DFT results

Task: estimate the transition-state theory on r2SCAN+rVV10 result for the reaction O-Sn(iPr)(NMe2)2* + H2O → O-Sn(iPr)(NMe2)(OH)* + HNMe2 (co-reactant's ligand exchange; following O-H* + Sn(iPr)(NMe2)3 → O-Sn(iPr)(NMe2)2* + HNMe2; the grafted Sn is bonded to one O and two OH of the surface) on hydroxylated β-Ga2O3(010), with 5.8 terminal OH and 5.8 bridging OH per nm² (1.37 nm² cell) (remark: this method missed its lab check on barriers; a barrierless path may exist; a higher saddle may lie on the way; the barrier may be largely the molecule's release from another site; the products lie above the transition state; the reference surface relaxed to a lower form).
Answer: log₁₀ of the first-order rate constant for reaction from the adsorbed state, in s⁻¹, at 400 °C 6.0